Simulation summary

r²SCAN+rVV10 predicts that a free-standing (011) film of 12 cation layers cut from polar orthorhombic (Pca21) ZrO2 (polar axis c, with 1 × (OH⁻ added on the positive face and H⁺ added on the negative face) per 38 Å² cell) (remark: the same calculation in HSE06 missed its lab check; sensitive to the arrangement of H; the k-mesh can miss a band edge) has an ionisation energy (from the bulk band edge, polarization's positive face) of 7.30 eV and an ionisation energy (from the bulk band edge, polarization's negative face) of 6.04 eV.
r²SCAN+rVV10 gives a free-standing (110) film of 8 cation layers cut from cubic (Fm-3m) HfO2 (with 3 H2O taken up on each face per 36 Å² cell) (remark: not checked against measurements; the film left that phase as it relaxed, and what it became depends on the search; some molecules are loosely bound and turn easily; sensitive to the arrangement of H; the k-mesh can miss a band edge) an ionisation energy (face with the higher vacuum level) of 7.25 eV, an ionisation energy (face with the lower vacuum level) of 5.82 eV, an electron affinity (face with the higher vacuum level) of 2.18 eV, an electron affinity (face with the lower vacuum level) of 0.75 eV and a calculated band gap (counting any surface states) of 5.1 eV.
r²SCAN+rVV10 gives an unsupported 8-cation-layer (011) slab cleaved from ferroelectric o-Hf0.5Zr0.5O2 (Pca21) (P ∥ c, alternating Hf/Zr planes, 2 × (OH⁻ on the P+ face, H⁺ on the P− face) adsorbed per 37 Å²) (remark: not checked against measurements; sensitive to the arrangement of H; the k-mesh can miss a band edge) an ionisation energy (polarization's positive face) of 6.09 eV, an ionisation energy (polarization's negative face) of 5.24 eV, an electron affinity (polarization's positive face) of 2.22 eV, an electron affinity (polarization's negative face) of 1.37 eV and a calculated band gap (counting any surface states) of 3.9 eV.
r²SCAN+rVV10 gives a free-standing (112) film of 6 cation layers cut from anatase (I41/amd) TiO2 (in-plane lattice relaxed, with areas as cut, bare) (remark: not checked against measurements; the k-mesh can miss a band edge) an ionisation energy (mean of both faces) of 8.18 eV, an electron affinity (mean of both faces) of 5.49 eV and a calculated band gap (counting any surface states) of 2.7 eV.